DFT results

Crystal & Theory & Remark & Result \\
\hline
a-Ba$_{0.9}$Mg$_{0.1}$O/GaN heterojunction & r2SCAN with hybrid band edges & a learned potential made the glass; this method failed a lab check: barrier for electrons & conduction band offset (insulator relative to the semiconductor) 0.96 eV \\
LaSi on top of Si(100), with segregated Sr & r2SCAN with HSE06 band edges & this method failed its lab check & electron barrier height 0.26 eV; hole barrier height 0.86 eV \\